First-principles data

* baddeleyite-type hafnium oxide, Os substitutional on Hf (OsHf), net spin 1 μB at charge -1 and 0 μB at charge -2: DD-r2SCAN configuration coordinate displacement ΔQ for the -1/-2 transition 3.65 amu^½ Å, largest atomic displacement between the -1 and -2 charge states 0.19 Å